DFT results

Compound & Symmetry & System & Theory & Result \\
\hline
Pd₂Si₅GeP₄ & No. 1 & ε_[010] = -3%, uniaxial & HSE06 & calculated Eg^dir 1.309 eV; strain energy 9.465 meV per atom; uniaxial stress σ (positive in tension) -5.818 GPa \\
Sn₂YLaSb₂O₁₂ & No. 157 & +1.5% (0001) biaxial strain & r2SCAN & electron effective mass 0.52 m₀ \\